Calculated properties

According to LDA, the (010) surface of TiMoAl6 (space group C2/m) (9.5 Å film) has an electronic DOS in a window of about ±0.2 eV centered on the Fermi energy of 0.555 states/eV per atom.